Computed values

Within r²SCAN, an added sulfur atom in amorphous TiSi (in one cell, at the most stable site, with nearby atoms Ti 2.36, Ti 2.39, Ti 2.41, Ti 2.43, Ti 2.50 Å away) (remark: a most stable site has a host atom moved to another place, and a lower one may have been missed; a learned potential made the glass) is found to have a Bader effective charge of S of -1.30 e, a rough estimate of the partial volume of sulfur of 8.3 Å³ and a maximum host-atom displacement (Si atom) of 2.80 Å.